DFT-HSE06 predicts that interstitial H near the interface of nitrided SiO2 on 4H-SiC(11-20) (5.3 Å into the 4H-SiC from interface 2, bonded to 1 C + 1 Si at charge +1, bonded to 4 Si at charge -1) (remark: one site in one model; a metastable level; its depth differs with its charge; this method missed its lab check; includes rebonding) has a vertical transition level for charge 0 to -1 above the VBM of 4H-SiC of 2.05 eV, an ionic relaxation energy in charge state -1 after a vertical transition from charge state 0 of 0.82 eV, a vertical transition level for charge -1 to 0 above the VBM of 4H-SiC of 0.57 eV, an ionic relaxation energy in charge state 0 after a vertical transition from charge state -1 of 0.66 eV and a total mass-weighted displacement, 0/-1 of 4.1 amu^½ Å.